First-principles data

- In-Ga-O in the amorphous phase (In:Ga at. ratio 1:2), O atom (of those within 4 Å) whose 1s level changes most at an O vacancy (charge 0): r2SCAN ΔSCF (remark: not checked against measurements; a learned potential made the glass; some sites include a lasting rearrangement of the glass) core-level O 1s binding-energy shift (relative to its element's mean in the defect-free film, mean over 9 sites) -0.20 eV, core-level O 1s binding-energy shift (relative to its element's mean in the defect-free film, lowest of 9 sites) -1.09 eV, core-level O 1s binding-energy shift (relative to its element's mean in the defect-free film, highest of 9 sites) 0.58 eV, scatter (1σ) of the core-level O 1s binding-energy shift (over 9 sites) 0.48 eV, core-level O 1s binding-energy shift (relative to its element's mean in the defect-free film, mean over the 3 sites where it's bonded to 2 In and 1 Ga) -0.60 eV, core-level O 1s binding-energy shift (relative to its element's mean in the defect-free film, mean over the 3 sites where it's bonded to 1 In and 2 Ga) -0.14 eV
- low-density amorphous InGaZnO4 (5.24 g/cm³), O atom (of a hydroxyl; neighbours In at 2.14 Å (which has 6 O), In at 2.17 Å (5 O); H at 0.967 Å; 0.97 Å from the defect) at interstitial H (charge +1; as a hydroxyl; nearest metals In at 2.6 Å, In at 2.7 Å, Ga at 3.0 Å, Ga at 3.1 Å and Zn at 3.1 Å): r2SCAN ΔSCF (remark: a learned potential made the glass; without the cell's charged background, about 0.2 eV higher per unit of positive charge) core-level O 1s binding-energy shift (relative to its element's mean in the defect-free film) 1.17 eV
- amorphous SiO2 with a monoclinic HfO2(001) overlayer, O atom (bonded to 1 H at 0.96 Å and 2 Hf at 2.05 to 2.25 Å; bonded to the added H; 0.3 Å into the monoclinic HfO2 from the interface) at an O vacancy with added 2 H (charge +2; 0.1 Å into the monoclinic HfO2 from the interface) in a stack: r2SCAN ΔSCF on HSE06 geometries (remark: atoms' shifts narrowly missed their lab check; one small model of the interface) core-level O 1s binding-energy shift (relative to the same atom without the defect) 3.11 eV
- (101) surface of α-cristobalite SiO2 with a single-silanol density of 4.9 nm⁻², O atom (in Cl3H2HfO3Si; bonded to Si and Hf) of the adsorbed product of the step Hf-O-H* + SiCl4 → Hf-O-SiCl3* + HCl (earlier: HfCl4 binds at O-H and loses Cl as HCl, then H2O replaces the grafted group's Cl with OH, releasing HCl (three times)), coverage = 0.61/nm2: r2SCAN ΔSCF on r2SCAN+rVV10 geometries (remark: not checked against measurements; the product may have lower forms) core-level O 1s binding-energy shift (relative to O bonded to 2 H in gaseous H2O) -2.57 eV, initial-state part of the O 1s shift (relative to O bonded to 2 H in gaseous H2O) 0.41 eV, final-state (screening) part of the O 1s shift (relative to O bonded to 2 H in gaseous H2O) -2.98 eV